First-principles data

Calculations on O$_{2}$ adsorbed on bare Ge(111), with adatoms and rest atoms (2×2) (adsorbed without dissociation, 0.60/nm²) with r²SCAN+rVV10 (remark: at best metastable, as a reacted form is lower in r2SCAN+rVV10; a bond of the surface opens) yield a surface deformation energy of 1.74 eV, an adsorbate deformation energy of 1.46 eV, an E$_{int}$ between the deformed adsorbate and surface of -4.00 eV, an E$_{ads}$,nl (nonlocal dispersion part of the adsorption energy) of -0.13 eV, a ΔE$_{ZPE}$ on adsorption of 0.04 eV and a top harmonic vibrational wavenumber of the adsorbate of 770 1/cm. Calculations on W(CO)$_{6}$ on the fully Si–H terminated 4H-SiC(0001) surface (adsorbed without dissociation, 1.02/nm²) with r²SCAN+rVV10 yield a surface deformation energy of 0.00 eV, an adsorbate deformation energy of 0.00 eV, an E$_{int}$ between the deformed adsorbate and surface of -0.29 eV and an E$_{ads}$,nl (nonlocal dispersion part of the adsorption energy) of -0.27 eV. With r²SCAN+rVV10, we obtain for adsorption system of N$_{2}$O on hydroxylated HfO$_{2}$(001) (monoclinic phase), 7.6 bridging OH nm^-2 (adsorbed without dissociation, 0.95/nm²) a surface deformation energy of 0.13 eV, an adsorbate deformation energy of 0.00 eV, an E$_{int}$ between the deformed adsorbate and surface of -0.54 eV, an E$_{ads}$,nl (nonlocal dispersion part of the adsorption energy) of -0.19 eV, a ΔE$_{ZPE}$ on adsorption of 0.03 eV and a top harmonic vibrational wavenumber of the adsorbate of 2365 1/cm. With r²SCAN+rVV10, we obtain for adsorbed SiH$_{2}$Cl$_{2}$ on a bare α-Al$_{2}$O$_{3}$ (1-102) surface (adsorbed without dissociation, 0.82/nm²) a surface deformation energy of 1.43 eV, an adsorbate deformation energy of 3.00 eV, an E$_{int}$ between the deformed adsorbate and surface of -6.66 eV, an E$_{ads}$,nl (nonlocal dispersion part of the adsorption energy) of -0.40 eV, a ΔE$_{ZPE}$ on adsorption of 0.06 eV and a top harmonic vibrational wavenumber of the adsorbate of 2322 1/cm. Calculations on O2 adsorbed on bare TaC(100) (coverage 0.78 per nm², intact) with r²SCAN+rVV10 (remark: at best metastable, as a reacted form is lower in r2SCAN+rVV10) yield a surface deformation energy of 1.18 eV, an adsorbate deformation energy of 1.25 eV, an E$_{int}$ between the deformed adsorbate and surface of -5.40 eV, an E$_{ads}$,nl (nonlocal dispersion part of the adsorption energy) of -0.14 eV, a ΔE$_{ZPE}$ on adsorption of 0.06 eV and a top harmonic vibrational wavenumber of the adsorbate of 806 1/cm. Calculations on α-cristobalite SiO$_{2}$(101) with 4.9 Si-CH$_{3}$ per nm² and adsorbed W(CO)$_{6}$ (adsorbed without dissociation, 0.61/nm²) with r²SCAN+rVV10 yield a surface deformation energy of 0.05 eV, an adsorbate deformation energy of 0.01 eV, an E$_{int}$ between the deformed adsorbate and surface of -0.45 eV and an E$_{ads}$,nl (nonlocal dispersion part of the adsorption energy) of -0.38 eV. Calculations on RuCp2 adsorbed on fluorinated wurtzite ZnO(0001), with 5.6 bridging F per nm² (coverage 0.92 per nm², intact) with r²SCAN+rVV10 (remark: the slab has an unscreened polarization field; a bond of the surface opens) yield a surface deformation energy of 0.39 eV, an adsorbate deformation energy of 0.03 eV, an E$_{int}$ between the deformed adsorbate and surface of -1.73 eV and an E$_{ads}$,nl (nonlocal dispersion part of the adsorption energy) of -0.54 eV. With r²SCAN+rVV10, we obtain for NO/Cu(100), clean surface (adsorbed without dissociation, 0.99/nm²) a surface deformation energy of 0.07 eV, an adsorbate deformation energy of 0.29 eV, an E$_{int}$ between the deformed adsorbate and surface of -1.88 eV, an E$_{ads}$,nl (nonlocal dispersion part of the adsorption energy) of -0.16 eV, a ΔE$_{ZPE}$ on adsorption of 0.04 eV and a top harmonic vibrational wavenumber of the adsorbate of 1350 1/cm. Calculations on SiH3(NMe2) adsorbed on TiN(111), with a full layer of F in the places of the next N (adsorbed without dissociation, 1.08/nm²) with r²SCAN+rVV10 (remark: an idealized termination) yield a surface deformation energy of 0.01 eV, an adsorbate deformation energy of 0.01 eV, an E$_{int}$ between the deformed adsorbate and surface of -0.46 eV and an E$_{ads}$,nl (nonlocal dispersion part of the adsorption energy) of -0.33 eV. With r²SCAN+rVV10, we obtain for ZrCp(NMe2)3 adsorbed on bare GaN(10-10) (adsorbed without dissociation, 0.55/nm²) (remark: partly dissociated, with a bond stretched by over 18%) a surface deformation energy of 0.92 eV, an adsorbate deformation energy of 3.59 eV, an E$_{int}$ between the deformed adsorbate and surface of -8.36 eV and an E$_{ads}$,nl (nonlocal dispersion part of the adsorption energy) of -1.07 eV. With r²SCAN+rVV10, we obtain for WCl$_{5}$ adsorbate on a bare β-Si$_{3}$N$_{4}$(0001) slab (adsorbed without dissociation, 0.67/nm²) (remark: partly dissociated, with a bond stretched by over 18%; the surface is metastable, as it has a lower form) a surface deformation energy of 1.79 eV, an adsorbate deformation energy of 3.01 eV, an E$_{int}$ between the deformed adsorbate and surface of -9.93 eV, an E$_{ads}$,nl (nonlocal dispersion part of the adsorption energy) of -0.67 eV, a ΔE$_{ZPE}$ on adsorption of 0.05 eV and a top harmonic vibrational wavenumber of the adsorbate of 589 1/cm. With r²SCAN+rVV10, we obtain for trimethylgallium, Ga(CH3)3, on bare Ag(111) (adsorbed without dissociation, 0.87/nm²) a surface deformation energy of 0.01 eV, an adsorbate deformation energy of 0.30 eV, an E$_{int}$ between the deformed adsorbate and surface of -1.13 eV and an E$_{ads}$,nl (nonlocal dispersion part of the adsorption energy) of -0.48 eV.